LDA gives CrPt4 (space group No. 2) (ε_biax = -1.2% in the (100) plane) a density of states within about 0.4 eV of the Fermi energy of 1.193 states/eV per atom and a largest local spin magnetic moment μ_spin of 2.120 Bohr magnetons.